Simulation summary

Formula  Space group  Case  Method  Remark  Result
rutile O<sub>2</sub>Ti  -  Na<sub>Ti</sub>  r2SCAN with HSE06 band edges  the host's gap is unsure; the carriers probably lie mostly on the host's atoms  (1+/3-) level relative to the valence band maximum 0.55 eV; (1+/3-) level's depth below the conduction band minimum 2.83 eV
surface reaction NH<sub>3</sub>* + O* ⟶ NH<sub>2</sub>* + OH* on the Ru(10-11) slab  -  -  harmonic transition-state theory on optB88-vdW//rev-vdW-DF2  the same calculation in rev-vdW-DF2 missed its lab check on barriers  common logarithm of the rate constant of the forward reaction in s⁻¹ per site, at 200 °C and unit coverages 3.0; common logarithm of the rate constant of the forward reaction in s⁻¹ per site, at 300 °C and unit coverages 4.5; common logarithm of the rate constant of the forward reaction in s⁻¹ per site, at 400 °C and unit coverages 5.6; log10 of the backward rate constant in site⁻¹ s⁻¹ at 300 °C and unit coverages 6.5
clean amorphous InGaZnO<sub>4</sub> surface  -  Co atom (bonded to 5 C and Co; one of 2 alike) of intact adsorbed dicobalt hexacarbonyl tert-butylacetylene, adsorbed at an areal density of 0.86/nm²  HSE06 ΔSCF on r2SCAN+rVV10 geometries  its lab check passed, but had no case like this; one small patch, and a learned potential made the glass; its calibration, in a metal, may not carry over; less sure for a transition metal in a compound  BE(Co 2p3/2) relative to E<sub>vac</sub> of the surface prior to adsorption (single-line experimental calibration) 786.63 eV
loss of neutral SiH<sub>3</sub> from Co(SiH<sub>3</sub>)(CO)<sub>4</sub>⁻ to form Co(CO)<sub>4</sub>⁻ in the gas phase  -  -  ωB97M-V//ωB97X-D3(BJ)  not checked against measurements; the double hybrid and the other functionals disagree  dissociation energy D_0 0.82 eV
methylated amorphous SiO<sub>2</sub> with 2.8 Si-CH<sub>3</sub>/nm² and 1.4 OH/nm² (model of SiOCH)  -  tricarbonyl(trimethylenemethane)ruthenium adsorbed on a full inhibitor layer of HCOOH (bound by HCOOH + OH* → CHO2* + H2O; 1.4 per nm²), slab cell with a surface area of 1.45 nm²  r2SCAN+rVV10  one patch of a glass that a learned potential made; the slab may have a lower form  closest Ru···H contact, Ru of the molecule to H of the surface 3.15 Å; height of the precursor Ru atom above the topmost heavy atom of the undisturbed layer 1.0 Å; Bader net charge of the adsorbate 0.01 e
clean RuAl(110)  -  surface Al atom (bonded to 6 Ru and 4 Al, and to Ga of the adsorbate; 0.1 Å below the adsorbate-free surface's top heavy atom; one of 2 alike) beside reacted GaEt3 (split into C2H5Ga (on Al and Ru) and 2 × C2H5 (on Ru)), adsorbed at an areal density of 1.00/nm²  r2SCAN ΔSCF on r2SCAN+rVV10 geometries  its lab check passed, but had no case like this; its calibration, in a metal, may not carry over; other products may be lower  Al 2p3/2 core-electron binding energy (CEBE) from E<sub>F</sub> on a scale anchored to one measured line 72.34 eV
the reaction AlH3(N(CH3)3)* → AlH3* + N(CH3)3* on Ir(111) precovered with 11.6 Al per nm²  -  1.03 nm² cell  harmonic transition-state theory on rev-vdW-DF2  this method missed its lab check on clean surfaces' barriers; the surface itself rearranges; an adsorbed state may be short-lived; the barrier may be too high, as the path starts above the reactants' lowest state; the saddle has no imaginary mode on a rigid slab; the search may have missed a lower arrangement of the layer; may be too fast, as any rise to the separated fragments isn't counted  log10 of the rate constant of the forward reaction in s⁻¹ at 200 °C 8.1; log10 of the rate constant of the forward reaction in s⁻¹ at 300 °C 8.9; log10 of the rate constant of the forward reaction in s⁻¹ at 400 °C 9.5
gaseous Rh(MeCp)⁺  -  doublet, cation of: (methylcyclopentadienyl)rhodium  ωB97X-D3(BJ)  -  Hirshfeld partial charge on rhodium 0.55 e; Hirshfeld charge q(MeCp) 0.45 e; Hirshfeld spin population on the Rh atom 0.78; MeCp spin population (Hirshfeld) 0.22
a free-standing (111) film of 2 cation layers cut from monoclinic (P21/c) ZrO2  -  in-plane lattice relaxed, with areas as cut, bare  r2SCAN+rVV10  not checked against measurements; the film left that phase as it relaxed, and what it became depends on the search  average nearest-neighbour bond length in cation plane 1 counted inwards from the surface (mean of upper and lower faces) 2.157 Å
clean TiN(100)  -  reaction RuO4 → RuO3* + O* at a full inhibitor layer of 1,3-dimethylimidazol-2-ylidene (bound by IMe → C5H7N2* + ½ H2; 3.4 per nm²), less one molecule per cell,, lateral cell area 1.78 nm², under 10 Pa of gas  transition-state theory on r2SCAN+rVV10  not checked against measurements; from a constrained structure, not a true saddle; its electronic state is in doubt; other bonds change too; with estimated vibrations  log10 of the reverse rate constant in s⁻¹ at 250 °C 1.9; log10 of the reactive sticking coefficient at 250 °C 0.0
baddeleyite-type HfO<sub>2</sub>  -  Ta<sub>Hf</sub>-C<sub>O</sub> associate, charge state -1, 4-fold coordinated O site, C1 symmetry  PBEsol at r2SCAN's lattice  -  C–Ta bond length at the defect 1.970 Å
AlIr  Pm-3m  isolated [111] wire in vacuum, 1.56 nm in diameter,, wire stoichiometry Al<sub>37</sub>Ir<sub>37</sub>, 74 atoms in the 1D unit cell, temperature 300 K, axial current flow  PBEsol on rescaled r2SCAN geometries  not checked against measurements; the k-mesh may miscount a channel  ballistic conductance G<sub>b</sub> with E<sub>F</sub> shifted by -0.2 eV 7.13 G₀; ballistic conductance G<sub>b</sub> with E<sub>F</sub> shifted by -0.1 eV 10.4 G₀; ballistic conductance G<sub>b</sub> with E<sub>F</sub> shifted by +0.1 eV 8.76 G₀; ballistic conductance G<sub>b</sub> with E<sub>F</sub> shifted by +0.2 eV 8.05 G₀